Simulation summary

MACE-MPA-0 (machine-learned potential) predicts that Zn2Pd3Mo (P4/mmm) has a bulk modulus B_0 of 167 GPa.

MACE-MPA-0 (machine-learned potential) predicts that SnTiAl4O10 (Amm2) has a bulk modulus B_0 of 175 GPa.

r2SCAN meta-GGA gives SnCaNa2STe3 (Cm) a bulk modulus B_0 of 22 GPa.

SevenNet-0 (machine-learned potential) predicts that Al5P3O3 (Pmm2) has a bulk modulus B_0 of 70 GPa.

PET-OMAD-S (machine-learned potential) predicts that Al2GaSb3 (P3m1) has a bulk modulus B_0 of 48 GPa.

SevenNet-0 (machine-learned potential) gives Ag2CoSiO4 (I-42m) a bulk modulus B_0 of 105 GPa.

rVV10 predicts that PbSiTe3 (P-31m) has a bulk modulus B_0 of 28 GPa.

DFT (PBEsol) gives CuRh (I41/amd) a bulk modulus B_0 of 226 GPa.

PET-OMat-S (machine-learned potential) gives Zn4ScCa (F-43m) a bulk modulus B_0 of 61 GPa.

DFT (PBEsol) predicts that In4NiIr (P4/mmm) has a bulk modulus B_0 of 105 GPa.

DFT (PBEsol) predicts that BeCd2S2Se (I-4m2) has a bulk modulus B_0 of 67 GPa.

rVV10 gives W2Te3Se (Cm) a bulk modulus B_0 of 42 GPa.

PET-MAD-S 1.6 (machine-learned potential) gives Ru4NbTi3 (Pmmm) a bulk modulus B_0 of 162 GPa.

DFT (PBEsol) gives MoTa2NbB4 (Amm2) a bulk modulus B_0 of 302 GPa.

DFT-LDA predicts that TaAu3Te4 (P-43m) has a bulk modulus B_0 of 34 GPa.

PET-OMAD-S (machine-learned potential) predicts that La2InSi (Amm2) has a bulk modulus B_0 of 61 GPa.

MACE-MPA-0 (machine-learned potential) gives Ba2IrO6 (Fm-3m) a bulk modulus B_0 of 53 GPa.

r2SCAN meta-GGA predicts that PbCdPAs (I212121) has a bulk modulus B_0 of 52 GPa.

DFT (PBEsol) gives AlInBeSeS3 (P1) a bulk modulus B_0 of 50 GPa.

SevenNet-0 (machine-learned potential) predicts that Zn2BiSbO6 (R-3) has a bulk modulus B_0 of 129 GPa.

DFT (PBEsol) predicts that RbKLiAs (P21/m) has a bulk modulus B_0 of 17 GPa.

PET-OMAD-S (machine-learned potential) gives CuAgHgSiSeTe3 (P1) a bulk modulus B_0 of 49 GPa.

DFT (PBEsol) predicts that BaSbAs (P21/m) has a bulk modulus B_0 of 25 GPa.

PET-MAD-S 1.6 (machine-learned potential) predicts that Pd7Au (Fm-3m) has a bulk modulus B_0 of 161 GPa.

DFT (PBEsol) predicts that ordered AgGa0.5Al0.5O2 (P-6m2) has a bulk modulus B_0 of 163 GPa.

PET-OMat-S (machine-learned potential) gives ordered Sr0.25Ca0.75S (P4/mmm) a bulk modulus B_0 of 55 GPa.

DFT (PBEsol) gives LiNa2P (P63/mmc) a bulk modulus B_0 of 30 GPa.

DFT (PBEsol) gives Mn2Sr3O8 (R-3m) a bulk modulus B_0 of 90 GPa.

vdW-DF-cx gives Ca2SrF6 (P-31m) a bulk modulus B_0 of 60 GPa.

DFT (PBEsol) predicts that MgK2GeO4 (I-4) has a bulk modulus B_0 of 57 GPa.

HSE06 hybrid DFT gives NiRh2ZnC (P4/mmm) a bulk modulus B_0 of 235 GPa.

PET-OMat-S (machine-learned potential) predicts that ordered Mg0.6Hg0.4Se0.6Te0.4 (Cm) has a bulk modulus B_0 of 39 GPa.